Within G0W0@ωB97X-D3(BJ)//ωB97X-D3(BJ), gaseous SbCl2(NHtBu) (name: (tert-butylamido)dichloroantimony) (remark: not checked against measurements) is found to have an electron binding energy of occupied level 8, numbered downward from the highest with degenerate levels taken together of 12.6 eV, an electron binding energy of occupied level 9, numbered downward from the highest with degenerate levels taken together of 13.0 eV, an electron binding energy of occupied level 10, numbered downward from the highest with degenerate levels taken together of 13.4 eV, an electron binding energy of occupied level 11, numbered downward from the highest with degenerate levels taken together of 13.5 eV, an electron binding energy of occupied level 12, numbered downward from the highest with degenerate levels taken together of 13.8 eV and an electron binding energy of occupied level 13, numbered downward from the highest with degenerate levels taken together of 14.2 eV. Within G0W0@ωB97X-D3(BJ)//ωB97X-D3(BJ), gaseous InMe2(SiH3) (name: dimethyl(silyl)indium) (remark: not checked against measurements) is found to have an electron binding energy of occupied level 8, numbered downward from the highest with degenerate levels taken together of 24.0 eV and an electron binding energy of occupied level 9, numbered downward from the highest with degenerate levels taken together of 24.3 eV. gaseous SnF2(NH2)2 (name: diamidodifluorotin) was studied in G0W0@ωB97X-D3(BJ)//ωB97X-D3(BJ) (remark: not checked against measurements), where its electron binding energy of occupied level 8, numbered downward from the highest with degenerate levels taken together equals 27.3 eV and its electron binding energy of occupied level 9, numbered downward from the highest with degenerate levels taken together equals 35.5 eV. Within G0W0@ωB97X-D3(BJ)//ωB97X-D3(BJ), gaseous Te(OH)(OiPr) (name: hydroxo(isopropoxo)tellurium) (remark: not checked against measurements) is found to have an electron binding energy of occupied level 8, numbered downward from the highest with degenerate levels taken together of 13.5 eV, an electron binding energy of occupied level 9, numbered downward from the highest with degenerate levels taken together of 13.8 eV, an electron binding energy of occupied level 10, numbered downward from the highest with degenerate levels taken together of 15.0 eV, an electron binding energy of occupied level 11, numbered downward from the highest with degenerate levels taken together of 15.2 eV, an electron binding energy of occupied level 12, numbered downward from the highest with degenerate levels taken together of 15.8 eV and an electron binding energy of occupied level 13, numbered downward from the highest with degenerate levels taken together of 16.8 eV. Within G0W0@ωB97X-D3(BJ)//ωB97X-D3(BJ), gaseous Sb(SiMe3)3 (name: tris(trimethylsilyl)antimony) (remark: not checked against measurements) is found to have an electron binding energy of occupied level 8, numbered downward from the highest with degenerate levels taken together of 14.4 eV, an electron binding energy of occupied level 9, numbered downward from the highest with degenerate levels taken together of 14.7 eV, an electron binding energy of occupied level 10, numbered downward from the highest with degenerate levels taken together of 15.4 eV, an electron binding energy of occupied level 11, numbered downward from the highest with degenerate levels taken together of 17.3 eV, an electron binding energy of occupied level 12, numbered downward from the highest with degenerate levels taken together of 21.9 eV and an electron binding energy of occupied level 13, numbered downward from the highest with degenerate levels taken together of 22.8 eV. Within G0W0@ωB97X-D3(BJ)//ωB97X-D3(BJ), gaseous ZnMe(OiPr) (name: isopropoxo(methyl)zinc) (remark: not checked against measurements) is found to have an electron binding energy of occupied level 8, numbered downward from the highest with degenerate levels taken together of 14.6 eV, an electron binding energy of occupied level 9, numbered downward from the highest with degenerate levels taken together of 15.0 eV, an electron binding energy of occupied level 10, numbered downward from the highest with degenerate levels taken together of 15.8 eV, an electron binding energy of occupied level 11, numbered downward from the highest with degenerate levels taken together of 17.0 eV, an electron binding energy of occupied level 12, numbered downward from the highest with degenerate levels taken together of 17.1 eV and an electron binding energy of occupied level 13, numbered downward from the highest with degenerate levels taken together of 19.2 eV. Within G0W0@ωB97X-D3(BJ)//ωB97X-D3(BJ), gaseous SnH2(NMe3) (name: dihydrido(trimethylamine)tin) (remark: not checked against measurements) is found to have an electron binding energy of occupied level 8, numbered downward from the highest with degenerate levels taken together of 15.0 eV, an electron binding energy of occupied level 9, numbered downward from the highest with degenerate levels taken together of 16.9 eV, an electron binding energy of occupied level 10, numbered downward from the highest with degenerate levels taken together of 17.5 eV, an electron binding energy of occupied level 11, numbered downward from the highest with degenerate levels taken together of 20.7 eV, an electron binding energy of occupied level 12, numbered downward from the highest with degenerate levels taken together of 23.8 eV and an electron binding energy of occupied level 13, numbered downward from the highest with degenerate levels taken together of 29.7 eV. gaseous ZnMe(dmp) (name: (3-dimethylaminopropyl)(methyl)zinc) was studied in G0W0@ωB97X-D3(BJ)//ωB97X-D3(BJ) (remark: not checked against measurements), where its electron binding energy of occupied level 8, numbered downward from the highest with degenerate levels taken together equals 13.7 eV, its electron binding energy of occupied level 9, numbered downward from the highest with degenerate levels taken together equals 14.4 eV, its electron binding energy of occupied level 10, numbered downward from the highest with degenerate levels taken together equals 14.4 eV, its electron binding energy of occupied level 11, numbered downward from the highest with degenerate levels taken together equals 14.7 eV, its electron binding energy of occupied level 12, numbered downward from the highest with degenerate levels taken together equals 15.4 eV and its electron binding energy of occupied level 13, numbered downward from the highest with degenerate levels taken together equals 15.4 eV. Within G0W0@ωB97X-D3(BJ)//ωB97X-D3(BJ), gaseous AlMeBr2 (name: dibromo(methyl)aluminium) (remark: not checked against measurements) is found to have an electron binding energy of occupied level 8, numbered downward from the highest with degenerate levels taken together of 14.6 eV, an electron binding energy of occupied level 9, numbered downward from the highest with degenerate levels taken together of 22.7 eV and an electron binding energy of occupied level 10, numbered downward from the highest with degenerate levels taken together of 24.1 eV. Within G0W0@ωB97X-D3(BJ)//ωB97X-D3(BJ), gaseous AlCl(AsH3) (name: (arsine)chloroaluminium) (remark: not checked against measurements) is found to have an electron binding energy of occupied level 8, numbered downward from the highest with degenerate levels taken together of 24.2 eV. gaseous InMeCl2 (name: dichloro(methyl)indium) was studied in G0W0@ωB97X-D3(BJ)//ωB97X-D3(BJ) (remark: not checked against measurements), where its electron binding energy of occupied level 8, numbered downward from the highest with degenerate levels taken together equals 22.8 eV, its electron binding energy of occupied level 9, numbered downward from the highest with degenerate levels taken together equals 23.7 eV, its electron binding energy of occupied level 10, numbered downward from the highest with degenerate levels taken together equals 24.4 eV, its electron binding energy of occupied level 11, numbered downward from the highest with degenerate levels taken together equals 25.7 eV, its electron binding energy of occupied level 12, numbered downward from the highest with degenerate levels taken together equals 25.8 eV and its electron binding energy of occupied level 13, numbered downward from the highest with degenerate levels taken together equals 25.9 eV. Within G0W0@ωB97X-D3(BJ)//ωB97X-D3(BJ), gaseous GaHMeCl (name: chlorohydrido(methyl)gallium) (remark: not checked against measurements) is found to have an electron binding energy of occupied level 8, numbered downward from the highest with degenerate levels taken together of 24.3 eV, an electron binding energy of occupied level 9, numbered downward from the highest with degenerate levels taken together of 26.9 eV and an electron binding energy of occupied level 10, numbered downward from the highest with degenerate levels taken together of 26.9 eV.